Simulation summary

## ZrCo4Cu (F-43m)
r2SCAN results
largest atomic magnetic moment: 1.72 μ_B
μ0M: 0.86 T
unsigned degree of spin polarisation at EF: 58 %
energy gain of the FM state over the most stable alternative spin configuration: 71 meV per magnetic atom